Task: estimate the G0W0 from r2SCAN, with spin-orbit coupling where it matters, at 300 K result for Al₂CaAs₂ in P6₃/mmc (start: r²SCAN, carriers: holes).
Answer: valence-band density of states mass from G₀W₀ 0.36 m₀